DFT results

[r²SCAN+rVV10] hexagonal Ta2BSe2 in P6_3/mmc, hexagonal: formation enthalpy = -0.62 eV/atom
[r2SCAN meta-GGA] rhombohedral CsTl4F5 in R-3m, rhombohedral: formation enthalpy = -2.02 eV/atom
[DFT (PBE)] cubic Cs3TaTe4 in I-43m, cubic: formation enthalpy = -0.82 eV/atom
[r2SCAN meta-GGA] tetragonal TiTaIr6B in P4/nmm, tetragonal: formation enthalpy = -0.68 eV/atom